Calculated properties

Q: What does optB88-vdW give for a neutral In-on-Ru antisite in Y6RuIn2 in P-62m (54-atom cell)?
A: The electronic density of states near the Fermi level (within about 0.4 eV) is 1.286 states/eV per atom.

Q: What does DFT (r2SCAN) give for Ni substituting for Mn in theta-MnN in I4/mmm (1 in 16)?
A: The electronic density of states near the Fermi level (within about 0.4 eV) is 0.291 states/eV per atom, the spin polarisation near the Fermi level is 2.72 % and the max. atomic spin moment ms is 3.478 μ_B.